DFT results

Within r²SCAN+rVV10, SiH₂Cl₂ on clean anatase TiO₂(101) (coverage 0.86 per nm², intact) (remark: at best metastable, as a reacted form is lower in r2SCAN+rVV10) is found to have a length of the shortest adsorbate-to-surface Cl-Ti bond of 2.95 Å, a largest-magnitude change in Si-Cl bond length on adsorption (signed) of 0.022 Å and a largest-magnitude change in Si-H bond length on adsorption (signed) of -0.008 Å.